First-principles data

compound; symmetry; case; functional; third- to second-order force ratio F_3/F_2 in percent at classical thermal displacements; four-phonon share of heat-carrying phonon scattering in per cent; wave-like tunneling share of κ_L in percent
ScWN3; #11; at 300 K; r2SCAN; 13; 6; 2
2H-MoSe2; -; at 300 K; r2SCAN+rVV10; 12; 2; 0.00
Ag2CdO4; #141; at 600 K; r2SCAN; 26; 16; 11
AgZnIrF6; P-31c; at 300 K; r2SCAN; 20; 16; 19
CaMg2As2; #164; at 300 K; r2SCAN; 18; 7; 1
zircon-type LuAsO4; -; at 600 K; r2SCAN; 20; 9; 8
FeScF6; #148; at 300 K; r2SCAN+U; 20; 15; 12
Ca3MnN3; #63; at 300 K; r2SCAN; 16; 8; 4